Calculated properties

Formula & Symmetry & Functional & ΔH$_{f}$ [eV per atom] \\
\hline
WHfSi$_{4}$ & P2/c & GGA-PBE & -0.3 \\